| Crystal | Case | Method | Remark | Result |
|---|---|---|---|---|
| reaction of VCl4 with HCOOH to form V(HCOO)Cl3 and HCl in the gas phase | - | collision-limit rate theory on r²SCAN-D4//ωB97X-D3(BJ) | the same calculation in ωB97M-V missed its lab check on rates; no saddle was found, and the real rate may be far lower; a second search found a slower path, over a saddle | log10 rate constant (upper bound, cm3 molecule-1 s-1, 100 °C, high-P limit) -12.4; log10 rate constant (upper bound, cm3 molecule-1 s-1, 200 °C, high-P limit) -11.8; log10 rate constant (upper bound, cm3 molecule-1 s-1, 300 °C, high-P limit) -11.5; log10 rate constant (upper bound, cm3 molecule-1 s-1, 400 °C, high-P limit) -11.2 |
| gaseous Mo(PH2)Cl3 | - | ωB97X-D3(BJ) | - | net dipole moment 0.77 D |
| pristine amorphous Al2O3 surface | one impact of a neutral 25 eV H atom, incident along the normal, aimed at a point 0.1 Å from the highest Al atom, on a line that passes 0.10 Å from Al 0.5 Å below the top and 1.69 Å from O at the top, slab at 0 K, depths below the host's highest atom, negative above it | r²SCAN molecular dynamics | one trajectory, not a mean; a learned potential made the glass | nearest-neighbor distance of the projectile at t = 5.7 fs 1.40 angstrom; nearest-neighbor distance of the projectile at t = 6.7 fs 2.07 angstrom; nearest-neighbor distance of the projectile at t = 7.6 fs 2.70 angstrom; nearest-neighbor distance of the projectile at t = 8.6 fs 3.22 angstrom |
| amorphous phase of In-Ga-Zn-O with 2:1:3 cation stoichiometry | O atom (bonded to 1 Ga and 2 Zn; 2.84 Å from the defect) at an O vacancy holding one H (charge +1; as H on metal; the missing O was bonded to 1 In, 1 Ga and 1 Zn; nearest metals Zn at 1.9 Å, In at 2.2 Å, In at 3.0 Å, Zn at 3.1 Å and Zn at 3.1 Å) | r²SCAN | not checked against measurements; a learned potential made the glass; includes a lasting rearrangement of the glass; without the cell's charged background, about 0.2 eV higher per unit of positive charge; with the core hole its sign may differ | initial-state oxygen 1s core-electron binding energy minus its mean value in the film without defects -0.13 eV; ΔEB(O 1s, initial state) with respect to the same site in the defect-free cell -0.03 eV |